Calculations on gaseous ZrCl(NH2)3⁺ (doublet, cation of: triamidochlorozirconium) with ωB97X-D3(BJ) yield a widest N–Zr–N angle of 114 °.